Relaxed structures from a DFT study of interstitial H in amorphous Al-Sn-Zn oxide (Al:Sn:Zn = 1:2:4)

They can include metastable forms and reference structures, such as a clean host or a free molecule. Learned potentials proposed many of the starting structures, and made any amorphous part.

A periodic cell (Al10HO95Sn20Zn40, charge -1), relaxed in HSE06:
166
Lattice="12.6635 0 0 0 12.6635 0 0 0 12.6635" pbc="T T T"
O 5.509 7.86 0.069
Sn 9.552 11.805 0.207
Zn 12.619 11.922 0.262
Al 10.858 5.724 0.533
Zn 3.384 11.84 0.515
O 0.405 1.957 0.588
Zn 6.226 3.992 0.748
Zn 2.433 8.51 0.773
O 3.125 2.411 0.923
O 1.699 4.829 0.867
O 4.716 5.211 0.893
O 9.203 5.13 1.225
O 1.641 12.216 1.33
Al 9.06 3.392 1.391
Al 6.47 11.098 1.394
O 7.607 7.371 1.484
O 11.022 12.043 1.519
O 11.16 8.668 1.647
O 8.039 11.893 1.635
O 4.959 11.983 1.776
O 7.451 3.122 1.937
O 10.564 2.647 1.954
Sn 3.388 4.227 1.979
Sn 5.77 7.815 2.135
Sn 1.585 1.401 2.17
O 11.615 5.873 2.153
O 3.826 8.064 2.213
Sn 0.357 8.269 2.329
H 1.136 10.884 2.445
O 6.445 9.72 2.61
Zn 0.661 4.879 2.733
Zn 8.244 5.994 2.788
O 4.891 3.497 3.042
O 1.928 3.272 3.076
O 1.367 6.666 3.075
O 0.577 10.363 3.065
Zn 10.114 8.75 3.275
Zn 11.576 11.541 3.335
O 12.594 1.248 3.399
Zn 8.779 12.288 3.435
Al 4.546 12.538 3.409
O 3.025 0.746 3.502
Zn 6.575 2.545 3.512
O 3.629 5.727 3.553
Al 2.886 7.338 3.562
O 6.386 6.544 3.701
O 9.873 10.593 3.702
Sn 11.001 2.582 3.906
O 9.397 7.087 3.864
Sn 10.937 5.815 4.049
O 5.821 0.89 4.105
O 9.585 4.24 4.102
O 12.195 4.212 4.21
O 11.974 7.926 4.156
O 9.49 1.21 4.418
Al 6.404 10.107 4.406
O 4.826 11.138 4.528
Sn 5.043 4.816 4.627
O 2.632 8.778 4.566
Zn 2.843 2.424 4.659
O 7.45 11.531 4.741
O 5.306 8.776 4.932
O 6.684 3.785 5.034
Zn 1.21 10.403 4.971
O 12.326 11.661 5.191
Zn 0.247 0.776 5.3
Al 3.846 9.731 5.458
Zn 9.282 10.328 5.507
O 7.63 9.175 5.647
O 3.818 3.671 5.653
Zn 8.355 4.381 5.67
Sn 6.497 7.393 5.786
Sn 6.294 0.068 5.887
O 11.471 2.045 5.916
O 1.814 1.493 6.065
O 11.055 6.127 6.088
O 4.904 6.225 6.119
O 2.725 11.024 6.099
O 1.354 6.684 6.177
Sn 12.366 7.854 6.182
O 8 6.233 6.25
O 10.608 9.014 6.352
Sn 9.708 1.284 6.581
Zn 9.476 7.432 6.56
O 9.779 11.854 6.648
Zn 3 0.145 6.748
Zn 3.171 6.906 6.761
O 0.522 9.608 6.772
Zn 11.598 10.899 6.825
O 4.801 0.911 6.886
O 7.692 1.109 6.885
O 9.387 3.373 7.046
O 3.686 8.822 7.127
Zn 4.459 2.875 7.225
Zn 11.09 4.375 7.163
O 5.894 11.189 7.215
Zn 1.062 2.535 7.532
Zn 7.307 9.882 7.603
Zn 0.838 5.819 7.848
Zn 2.2 9.992 7.762
O 6.513 8.022 7.874
O 0.09 4.085 8.068
O 2.783 3.126 8.212
O 12.328 7.42 8.221
O 9.132 7.687 8.505
O 10.296 0.922 8.612
Zn 6.879 1.722 8.579
Zn 4.864 8.716 8.608
Zn 9.61 11.745 8.625
O 0.896 0.956 8.742
O 5.559 3.164 8.719
O 2.595 6.131 8.729
Al 5.085 11.854 8.697
O 3.319 12.145 8.69
Zn 8.914 4.107 8.89
O 11.601 11.192 8.899
Al 7.574 7.12 9.006
Zn 12.363 9.295 9.088
O 10.551 5.018 9.217
O 7.376 5.421 9.177
O 8.251 10.558 9.176
Zn 10.746 6.894 9.273
O 6.166 0.229 9.541
O 1.653 9.335 9.535
Sn 2.861 4.328 9.694
O 5.292 10.355 9.728
Sn 11.918 0.411 9.819
O 7.901 2.835 9.894
Zn 2.483 7.619 10.013
Sn 2.41 0.634 10.077
Zn 12.002 4.14 10.141
Zn 9.143 9.196 10.227
Sn 6.298 4.111 10.288
O 4.414 7.916 10.299
O 11.03 8.554 10.32
O 12.012 2.275 10.647
O 4.467 4.942 10.642
O 7.563 7.917 10.646
Zn 7.056 11.518 10.593
O 2.744 2.518 10.806
O 1.227 4.787 10.854
O 0.938 12.239 10.941
Zn 1.541 10.346 11.175
O 3.73 0.127 11.518
Zn 7.811 1.746 11.514
Sn 4.987 9.393 11.508
O 8.303 12.576 11.564
O 11.063 0.195 11.765
O 6.017 2.692 11.857
O 7.008 5.16 11.936
Zn 4.357 6.358 12.009
O 2.432 7.087 11.96
Zn 4.316 1.877 12.08
O 9.616 9.958 12.127
Zn 1.59 3.145 12.304
O 11.476 4.309 12.291
Al 1.13 5.932 12.256
Sn 7.902 6.843 12.29
O 9.864 6.999 12.268
Sn 11.225 8.655 12.316
O 0.039 10.003 12.313
O 3.225 9.986 12.312
O 6.298 10.605 12.364
Sn 11.234 2.295 12.532
O 9.253 2.503 12.529
O 12.318 6.835 12.461

A periodic cell (Al10HO95Sn20Zn40, charge -1), relaxed in r2SCAN:
166
Lattice="12.6635 0 0 0 12.6635 0 0 0 12.6635" pbc="T T T"
O 5.762 7.796 0.099
Sn 9.561 11.815 0.203
Zn 0.001 11.872 0.273
Al 10.777 5.714 0.481
Zn 3.461 11.852 0.488
O 0.324 2.165 0.642
Zn 2.567 8.503 0.715
O 3.055 2.543 0.846
Zn 6.146 4.042 0.763
O 1.581 4.935 0.896
O 4.651 5.29 0.875
O 9.088 5.138 1.188
O 1.668 12.365 1.185
Al 8.944 3.384 1.385
Al 6.488 11.184 1.429
O 11.084 11.924 1.515
O 7.871 7.622 1.607
O 11.029 8.508 1.65
O 8.062 11.988 1.627
O 4.964 12.009 1.767
O 10.468 2.652 1.949
Sn 3.261 4.352 1.939
O 7.337 3.171 1.996
Sn 1.558 1.489 2.134
O 11.536 5.71 2.109
O 1.512 7.782 2.159
Sn 5.939 7.901 2.196
O 4.031 8.258 2.169
Zn 0.33 4.523 2.45
H 2.21 11.482 2.485
Zn 9.405 8.673 2.715
O 6.566 9.819 2.675
Sn 12.633 8.907 2.824
Zn 8.254 5.795 2.921
O 1.819 3.367 3.045
O 4.775 3.636 3.005
O 2.793 11.107 3.181
Al 2.856 7.605 3.338
Zn 11.455 11.389 3.301
O 3.023 0.993 3.448
O 12.547 1.269 3.359
Al 4.252 12.331 3.41
Zn 6.34 2.502 3.504
O 3.338 5.896 3.488
Zn 8.725 12.292 3.456
O 6.375 6.471 3.638
O 9.713 10.448 3.55
Sn 10.93 2.552 3.908
O 9.381 7.107 3.855
O 5.644 0.819 4.052
O 9.471 4.3 4.064
Sn 10.94 5.84 4.068
O 12.123 4.168 4.224
O 12.244 7.493 4.254
O 9.431 1.197 4.409
Al 6.459 10.132 4.475
Sn 4.916 4.935 4.555
Zn 1.534 10.577 4.605
Zn 2.768 2.502 4.663
O 2.635 8.747 4.656
O 4.904 11.13 4.698
O 7.494 11.56 4.8
O 5.347 8.745 4.903
O 6.533 3.8 5.016
O 12.488 11.496 4.957
Zn 0.231 0.701 5.208
Zn 9.367 10.209 5.426
Al 3.894 9.713 5.527
O 3.689 3.805 5.627
Zn 8.242 4.313 5.651
O 7.654 9.183 5.688
Sn 6.191 0.065 5.839
O 11.462 1.934 5.9
Sn 6.511 7.393 5.852
O 1.759 1.452 6.036
O 11.015 6.075 6.148
O 4.883 6.255 6.11
O 2.731 11.017 6.144
O 7.999 6.196 6.244
O 1.375 6.59 6.232
Sn 12.414 7.782 6.286
O 10.669 8.942 6.275
O 9.93 11.784 6.545
Sn 9.672 1.246 6.585
Zn 9.498 7.381 6.562
Zn 3.159 6.934 6.717
Zn 11.702 10.854 6.706
Zn 2.988 0.163 6.764
O 4.758 0.981 6.892
O 7.654 1.052 6.881
O 9.349 3.351 7.009
O 0.474 9.568 7.031
Zn 4.44 2.961 7.145
Zn 11.04 4.387 7.199
O 3.725 8.82 7.173
O 5.881 11.201 7.26
Zn 1.007 2.479 7.507
Zn 7.317 9.914 7.595
Zn 2.231 10.055 7.802
Zn 0.874 5.7 7.886
O 6.532 8.027 7.902
O 2.738 3.123 8.134
O 0.036 4.008 8.098
O 12.372 7.29 8.305
Zn 6.806 1.726 8.53
O 9.173 7.692 8.508
Zn 9.674 11.661 8.537
O 10.245 0.888 8.599
O 0.894 0.903 8.734
O 5.507 3.2 8.693
O 2.631 6.115 8.74
Zn 4.878 8.689 8.663
Al 5.088 11.827 8.746
O 3.315 12.073 8.693
Zn 8.876 4.091 8.861
O 11.604 11.19 8.923
Al 7.611 7.148 9.046
Zn 12.434 9.277 9.027
O 10.504 5.006 9.213
O 7.378 5.444 9.184
O 8.284 10.548 9.153
Zn 10.759 6.881 9.335
O 6.148 0.248 9.574
O 1.728 9.326 9.58
Sn 2.874 4.283 9.658
Sn 11.893 0.385 9.808
O 5.347 10.33 9.768
O 7.861 2.821 9.865
Zn 2.529 7.603 9.987
Sn 2.397 0.573 10.081
Zn 11.959 4.128 10.139
Zn 9.204 9.213 10.236
Sn 6.29 4.128 10.286
O 11.104 8.597 10.314
O 4.492 7.866 10.379
Zn 7.109 11.515 10.543
O 11.998 2.251 10.638
O 4.446 4.909 10.663
O 7.579 7.988 10.654
O 2.722 2.481 10.759
O 1.231 4.763 10.87
O 0.92 12.162 10.964
Zn 1.572 10.291 11.22
O 3.768 0.136 11.498
Zn 7.732 1.709 11.476
O 8.334 12.568 11.517
Sn 5.118 9.368 11.552
O 11.082 0.194 11.817
O 5.996 2.711 11.869
O 2.442 7.114 11.935
O 6.941 5.227 11.959
Zn 4.412 6.375 11.96
Zn 4.277 1.92 12.073
O 9.69 9.958 12.134
Zn 1.532 3.169 12.21
O 11.344 4.301 12.21
Al 1.121 5.984 12.224
O 9.826 7.006 12.212
Sn 11.292 8.61 12.325
O 3.315 9.974 12.323
O 12.266 6.789 12.381
Sn 7.849 6.923 12.361
O 6.386 10.61 12.412
Sn 11.15 2.297 12.512
O 9.148 2.467 12.535
O 0.242 9.843 12.565

A periodic cell (Al10HO95Sn20Zn40, charge -1), relaxed in HSE06:
166
Lattice="12.6635 0 0 0 12.6635 0 0 0 12.6635" pbc="T T T"
O 5.751 7.806 0.094
Sn 9.568 11.808 0.206
Zn -0.001 11.87 0.282
Al 10.778 5.71 0.487
Zn 3.459 11.853 0.503
O 0.322 2.154 0.64
Zn 6.147 4.038 0.748
Zn 2.584 8.485 0.72
O 3.046 2.55 0.85
O 1.579 4.935 0.905
O 4.631 5.263 0.851
O 9.08 5.137 1.183
O 1.664 12.375 1.204
Al 8.95 3.385 1.389
Al 6.489 11.178 1.433
O 11.075 11.923 1.517
O 7.863 7.625 1.58
O 11.048 8.508 1.646
O 8.069 11.965 1.624
O 4.972 12.008 1.775
Sn 3.259 4.353 1.937
O 10.47 2.654 1.954
O 7.34 3.16 1.979
Sn 1.562 1.5 2.135
O 11.528 5.71 2.114
O 1.524 7.78 2.173
Sn 5.946 7.909 2.18
O 4.043 8.253 2.17
Zn 0.329 4.526 2.457
H 2.219 11.509 2.498
Zn 9.418 8.665 2.703
O 6.56 9.811 2.68
Sn 12.638 8.873 2.833
Zn 8.244 5.801 2.916
O 1.827 3.372 3.041
O 4.776 3.652 2.992
O 2.799 11.127 3.189
Al 2.874 7.607 3.34
Zn 11.464 11.346 3.293
O 3.031 1.003 3.436
O 12.56 1.307 3.356
Al 4.26 12.342 3.414
Zn 6.333 2.509 3.497
O 3.347 5.897 3.48
Zn 8.721 12.283 3.456
O 6.363 6.49 3.609
O 9.713 10.44 3.552
O 9.387 7.097 3.837
Sn 10.924 2.551 3.905
O 5.652 0.817 4.062
O 9.473 4.295 4.059
Sn 10.929 5.828 4.063
O 12.106 4.165 4.215
O 12.233 7.475 4.258
O 9.439 1.195 4.408
Sn 4.92 4.941 4.539
Al 6.452 10.132 4.481
Zn 1.547 10.585 4.607
Zn 2.762 2.506 4.667
O 2.649 8.748 4.654
O 4.904 11.134 4.706
O 7.486 11.555 4.802
O 5.349 8.753 4.92
O 12.503 11.512 4.947
O 6.539 3.829 4.983
Zn 0.232 0.724 5.196
Zn 9.353 10.203 5.422
Al 3.897 9.716 5.535
O 3.716 3.801 5.612
Zn 8.243 4.316 5.647
O 7.643 9.184 5.703
Sn 6.192 0.058 5.842
O 11.446 1.937 5.886
Sn 6.497 7.405 5.864
O 1.765 1.449 6.048
O 11.003 6.067 6.137
O 4.88 6.263 6.082
O 7.979 6.21 6.221
O 1.361 6.604 6.236
O 2.735 11.008 6.162
Sn 12.393 7.769 6.28
O 10.664 8.932 6.259
O 9.935 11.783 6.537
Sn 9.675 1.24 6.576
Zn 9.489 7.373 6.558
Zn 3.152 6.934 6.703
Zn 11.702 10.846 6.67
Zn 2.997 0.158 6.781
O 4.77 0.979 6.883
O 7.665 1.036 6.87
O 9.344 3.341 7.004
O 0.453 9.549 7.014
Zn 4.446 2.965 7.147
Zn 11.041 4.376 7.197
O 3.727 8.811 7.177
O 5.88 11.207 7.269
Zn 1.034 2.483 7.53
Zn 7.308 9.915 7.614
Zn 2.208 10.004 7.781
Zn 0.869 5.712 7.888
O 6.527 8.02 7.91
O 2.753 3.169 8.139
O 0.04 4.013 8.097
O 12.347 7.292 8.288
Zn 6.821 1.718 8.528
O 9.163 7.682 8.5
Zn 9.694 11.656 8.526
O 10.264 0.884 8.581
O 5.548 3.205 8.669
Zn 4.882 8.698 8.672
O 3.329 12.117 8.717
O 0.896 0.92 8.769
O 2.612 6.118 8.758
Al 5.09 11.837 8.755
Zn 8.876 4.086 8.858
O 11.613 11.201 8.936
Al 7.611 7.139 9.047
Zn 12.415 9.274 9.023
O 10.504 4.998 9.212
O 7.378 5.439 9.184
O 8.299 10.547 9.16
Zn 10.746 6.877 9.329
O 6.162 0.243 9.575
O 1.709 9.322 9.577
Sn 2.862 4.299 9.672
Sn 11.893 0.387 9.816
O 5.341 10.337 9.78
O 7.865 2.823 9.873
Zn 2.519 7.606 10.005
Sn 2.394 0.578 10.102
Zn 11.953 4.115 10.136
Sn 6.293 4.12 10.274
O 11.096 8.587 10.324
Zn 9.199 9.206 10.253
O 4.48 7.887 10.388
Zn 7.119 11.517 10.547
O 11.972 2.244 10.645
O 4.456 4.91 10.628
O 7.597 7.964 10.659
O 2.715 2.487 10.751
O 1.233 4.762 10.881
O 0.921 12.17 10.968
Zn 1.564 10.295 11.216
O 3.751 0.15 11.516
Zn 7.746 1.718 11.485
O 8.328 12.565 11.548
Sn 5.101 9.376 11.56
O 11.077 0.195 11.819
O 5.992 2.72 11.85
O 6.93 5.24 11.945
Zn 4.429 6.367 11.946
O 2.44 7.103 11.944
Zn 4.271 1.934 12.071
O 9.704 9.959 12.147
Zn 1.531 3.172 12.22
O 11.349 4.296 12.223
Al 1.117 5.98 12.236
O 9.829 7.001 12.223
Sn 11.295 8.605 12.326
O 3.31 9.975 12.325
O 12.267 6.789 12.383
Sn 7.861 6.907 12.358
O 6.37 10.603 12.42
Sn 11.154 2.298 12.519
O 9.165 2.466 12.545
O 0.227 9.842 12.55

A periodic cell (Al10O95Sn20Zn40), relaxed in r2SCAN:
165
Lattice="12.6635 0 0 0 12.6635 0 0 0 12.6635" pbc="T T T"
O 12.451 7.014 0.058
O 5.818 7.854 0.096
Sn 9.55 11.836 0.172
Zn 12.648 11.856 0.273
Al 10.477 5.568 0.521
Zn 2.692 8.55 0.741
O 2.973 2.676 0.829
Zn 6.067 4.06 0.79
Zn 3.314 11.736 0.835
O 0.226 2.583 0.899
O 4.593 5.328 0.89
O 1.558 12.651 0.97
O 1.475 5.296 1.235
O 8.979 4.999 1.308
Al 8.825 3.24 1.433
Al 6.525 11.239 1.413
O 11.067 11.837 1.474
O 7.923 7.622 1.624
O 8.112 12.013 1.62
O 11.132 8.725 1.736
O 5.119 12.197 1.744
O 10.367 2.542 1.987
O 7.213 3.05 1.978
Sn 3.191 4.443 2.002
O 11.412 5.694 2.085
Sn 1.6 1.512 2.182
Sn 12.518 7.375 2.172
Sn 6.008 7.936 2.211
O 4.101 8.229 2.173
Zn 0.169 4.131 2.268
O 1.625 8.108 2.269
O 6.578 9.859 2.682
Zn 9.443 8.605 2.786
O 3.048 11.089 2.794
O 4.739 3.696 3.015
Zn 8.179 5.718 3.016
O 1.841 3.352 3.12
Zn 11.42 11.092 3.143
O 12.555 1.227 3.347
Al 2.953 7.691 3.411
Al 4.297 12.311 3.361
O 3.019 0.943 3.512
Zn 6.256 2.501 3.537
Zn 8.716 12.256 3.453
O 3.332 5.962 3.571
O 9.665 10.385 3.557
O 6.392 6.501 3.675
Sn 10.909 2.373 3.928
O 9.419 7.001 3.858
O 5.639 0.828 4.126
O 12.06 4.03 4.081
O 9.397 4.191 4.14
Sn 10.854 5.636 4.218
O 12.301 7.171 4.157
Zn 1.828 10.671 4.156
O 9.395 1.116 4.465
Al 6.46 10.131 4.485
Sn 4.87 4.934 4.606
O 12.654 11.257 4.587
Zn 2.756 2.459 4.715
O 2.67 8.828 4.686
O 4.938 11.151 4.733
O 5.352 8.754 4.936
O 7.531 11.531 4.852
O 6.508 3.817 5.028
Zn 0.292 0.524 5.114
Zn 9.301 10.245 5.441
Al 3.911 9.765 5.579
O 3.693 3.752 5.664
O 7.68 9.136 5.685
Zn 8.192 4.245 5.756
Sn 6.202 0.047 5.872
O 11.504 1.782 5.883
Sn 6.508 7.372 5.853
O 10.745 8.847 6.027
O 1.711 1.383 6.054
O 2.697 11.054 6.081
O 11.034 5.998 6.213
O 4.878 6.251 6.157
O 1.429 6.571 6.236
Sn 12.471 7.73 6.235
O 8.004 6.171 6.253
Zn 11.779 10.703 6.307
Zn 9.504 7.383 6.474
O 10.11 11.707 6.535
Sn 9.719 1.19 6.64
Zn 2.998 0.149 6.781
Zn 3.186 6.972 6.8
O 7.705 0.983 6.938
O 4.788 0.931 7.009
O 9.377 3.297 7.054
O 0.422 9.555 7.066
Zn 4.435 2.937 7.199
O 3.727 8.864 7.213
Zn 11.036 4.341 7.31
O 5.897 11.17 7.265
Zn 1.028 2.428 7.549
Zn 7.328 9.889 7.595
Zn 2.198 10.097 7.764
Zn 0.904 5.668 7.893
O 6.537 8.011 7.9
O 2.717 3.222 8.126
O 0.051 3.977 8.159
O 12.385 7.266 8.26
O 9.207 7.7 8.421
Zn 9.836 11.588 8.537
O 10.349 0.862 8.624
Zn 6.818 1.729 8.551
O 5.53 3.216 8.712
Zn 4.909 8.723 8.686
Al 5.105 11.861 8.721
O 3.321 12.015 8.72
O 0.959 0.895 8.8
O 2.607 6.124 8.808
Zn 8.881 4.056 8.912
Al 7.656 7.127 8.994
Zn 12.424 9.288 9.038
O 8.34 10.556 9.095
O 7.42 5.431 9.201
Zn 10.769 6.847 9.245
O 11.584 11.134 9.245
O 10.513 4.969 9.269
O 6.142 0.266 9.596
O 1.726 9.328 9.56
Sn 2.901 4.286 9.711
O 5.41 10.362 9.765
Sn 11.974 0.373 9.88
O 7.857 2.809 9.909
Zn 2.554 7.642 10.018
Sn 2.473 0.501 10.161
Zn 11.993 4.1 10.162
Zn 9.252 9.212 10.154
Sn 6.302 4.136 10.32
O 11.108 8.478 10.336
O 4.512 7.925 10.413
Zn 7.151 11.507 10.478
O 7.666 7.985 10.593
O 2.775 2.45 10.746
O 4.479 4.961 10.662
O 12.221 2.268 10.806
O 1.267 4.746 11.03
O 0.931 12.158 10.984
Zn 1.579 10.293 11.2
Zn 7.657 1.687 11.511
O 8.336 12.575 11.483
Sn 5.109 9.465 11.562
O 3.741 0.078 11.663
O 11.07 0.296 11.871
O 5.961 2.728 11.895
O 6.944 5.272 11.996
Zn 4.459 6.419 11.967
O 2.491 7.138 11.976
Zn 1.453 2.962 12.101
O 9.648 9.969 12.096
Zn 4.272 1.853 12.19
O 11.243 4.355 12.198
Al 1.197 6.005 12.312
Sn 7.796 7.02 12.338
Sn 11.246 8.718 12.325
O 3.308 10.012 12.323
O 9.831 7.014 12.359
O 6.453 10.607 12.419
O 9.114 2.468 12.527
O 0.193 9.906 12.482
Sn 11.116 2.324 12.564
